With r2SCAN+U ΔSCF, scaled to measurement, we obtain for Ba₉Y₂Si₆O₂₄ in R3̄, #148 an est. first 4f-to-5d transition energy of Ce(III) in absorption of 3.21 eV.